DFT results

Task: estimate the r2SCAN+SOC result for neutral interstitial N (Nᵢ) in IrRh₂Al₈ in P1, no. 1 (33-atom supercell).
Answer: mean density of states in a window of roughly ±0.4 eV centred on EF 0.279 states/eV per atom